Formula, Symmetry, Case, Functional, Remark, m_e* [m_0], measured
NaGaCl3Br, P1, -, PBEsol+D3(BJ), -, 0.57, -
K3SiBr7, "P4/mbm, tetragonal", -, PBEsol, -, 0.84, -
scheelite LuVO4, -, shear strain of +2.25% between the [001] and [100] directions, EV93, -, 2.29, -
fluorite CaF2, -, uniaxial strain ε = -1% along [111], r2SCAN, -, 0.56, -
Ca2Al2Te5, "P-3m1, trigonal", -, LDA, -, 0.15, -
C20H10I8O4, "P-1, triclinic", -, rVV10, doubtful, 2.57, -
HP1-SiS2, P21/c, +2.4% shear strain between [010] and [100], HSE06+D3, -, 0.64, -
Na3TaSe4, I-42m, -, HSE06, -, 0.97, -
C8H26Al2N4, "P-1, triclinic", under 4.5 GPa pressure, r2SCAN+D3(BJ), -, 1.37, -
CsRb2AsO4, "I-42m, tetragonal", -, vdW-DF-cx, -, 0.43, -
Ga2AlAsSe3, Cm, -, r2SCAN, -, 0.13, -
AgAlSe2O8, "C2/m, monoclinic", under 2 GPa pressure, HSE06, -, 0.45, -
ScHSSe, "Cmc21, orthorhombic", "+3% (010) biaxial strain, out-of-plane dimension fixed", LDA, -, 1.22, -
KGaSiS4, "C2, monoclinic", -, r2SCAN, doubtful, 1.11, -
Y2ScAlO6, "C2/m, monoclinic", -, HSE06, -, 0.87, -
ramsdellite TiO2, "Pnma, orthorhombic", uniaxial strain ε = -1.5% along [010], r2SCAN, -, 2.59, "unstrained TiO2 (anatase, I41/amd): electron mass 1 m_e (approximate)"
AgH2OCl, "Pmma, orthorhombic", -, MGGAC, -, 0.40, -
InAl3SbAs3, "P3m1, trigonal", -, r2SCAN, -, 0.12, -
C6H5NO3, "P21/m, monoclinic", -, rVV10, -, 2.44, -
In2O3, Cmc21, +3% biaxial strain in the (001) plane, r2SCAN, -, 0.28, "unstrained In2O3 (cubic, Ia-3): electron mass 0.3 m_e"
cubic CaSiO3 perovskite, "Pm-3m, cubic", uniaxial strain ε = -3% along [001], PBEsol+D3, -, 0.52, -
Al2Ga2S5Se, "C2, monoclinic", "+1.5% (001) biaxial strain, out-of-plane dimension fixed", r2SCAN, doubtful, 0.46, -
C22H12O4, P-1, -, rVV10, doubtful: the cell isn't fully relaxed, 3.01, -
KAsZr2O6, "Amm2, orthorhombic", under 6 GPa pressure, PBEsol, -, 0.95, -
InGa4P2As3, Imm2, -4.5% biaxial strain in the (001) plane, PBEsol, -, 0.06, -
2H-BaNiO3, P63/mmc, -1% biaxial strain in the (0001) plane, HSE06, doubtful, 1.29, -
ecandrewsite (ZnTiO3), -, +3% equibiaxial strain in (0001), mBJ, -, 3.01, -
SeOH2, Pca21, -, rev-vdW-DF2, -, 0.42, -
HfSnS2Se2, "P-3m1, trigonal", -, vdW-DF-cx, doubtful: the gap is so narrow that the bands may be inverted, 0.39, -
Ba2GeSe4, "P21/m, monoclinic", "+3% (100) biaxial strain, out-of-plane dimension fixed", PBEsol, -, 0.33, -
Mg3Zn3S4Se2, P3m1, -1% uniaxial strain along [1-100], PBEsol, -, 0.18, -
KBaP, "F-43m, cubic", +2.4% equibiaxial strain in (110), LDA, -, 0.24, -